Calculated properties

crystal  symmetry  method  remark  enthalpy of mixing ΔH_mix from the C2/m end members Pb2Ti4O9F2 and Pb2Ti4O9Cl2 [meV per atom]
Ti4Pb2O9ClF  Cm  DFT-LDA  doubtful: the cell and its end members may not have kept one structure  -1.502